Calculated properties

Task: estimate the r2SCAN and r2SCAN+rVV10 result for cubic antiperovskite Sr3PN.
Answer: highest polar longitudinal optical phonon frequency 408 cm^-1

Q: What does r²SCAN give for orthorhombic Cu2ZnGeSe2S2 (No. 42)?
A: The highest polar longitudinal optical phonon frequency is 351 cm^-1.

Q: What does r2SCAN and r2SCAN+rVV10 give for triclinic ZnV2O2F8 (No. 2)?
A: The highest polar longitudinal optical phonon frequency is 1143 cm^-1.

Task: estimate the r2SCAN+U and HSE06 result for monoclinic Sr2SnMoO6 (No. 14).
Answer: highest polar longitudinal optical phonon frequency 754 cm^-1

Q: What does r²SCAN give for orthorhombic ZnInON (No. 29)?
A: The highest polar longitudinal optical phonon frequency is 615 cm^-1.

Task: estimate the r2SCAN and HSE06 result for monoclinic AgCuScF6 (No. 15).
Answer: highest polar longitudinal optical phonon frequency 599 cm^-1

Q: What does r²SCAN give for tetragonal AcOBr (No. 129)?
A: The highest polar longitudinal optical phonon frequency is 500 cm^-1.

Q: What does r²SCAN give for monoclinic Pb2Ti4O9F2 (No. 12)?
A: The highest polar longitudinal optical phonon frequency is 942 cm^-1.

Task: estimate the r²SCAN result for LaYS3 (Pnma).
Answer: highest polar longitudinal optical phonon frequency 333 cm^-1

Task: estimate the r2SCAN and r2SCAN+rVV10 result for tetragonal BaSiP2 (No. 122).
Answer: highest polar longitudinal optical phonon frequency 503 cm^-1

Q: What does r²SCAN give for tetragonal YSc(AsO4)2 (No. 119)?
A: The highest polar longitudinal optical phonon frequency is 956 cm^-1.

Task: estimate the r²SCAN result for orthorhombic SrSc2O4 (No. 62).
Answer: highest polar longitudinal optical phonon frequency 668 cm^-1

Task: estimate the r2SCAN+U and HSE06 result for orthorhombic Fe4O3F5 (No. 63).
Answer: highest polar longitudinal optical phonon frequency 766 cm^-1

Q: What does r²SCAN give for BaAs2O6 (C2/c)?
A: The highest polar longitudinal optical phonon frequency is 957 cm^-1.

Task: estimate the r2SCAN and r2SCAN+rVV10 result for Ba4TeSe2S (Imma).
Answer: highest polar longitudinal optical phonon frequency 197 cm^-1

Task: estimate the r2SCAN and r2SCAN+rVV10 result for rhombohedral K3Ag3As2 (No. 166).
Answer: highest polar longitudinal optical phonon frequency 252 cm^-1